DFT results

Compound  Symmetry  Method  Result
CsRbSe  F-43m  BEEF-vdW  electron effective mass 0.33 electron masses
Li2RhSb  F-43m  WC  formation energy -0.55 eV per atom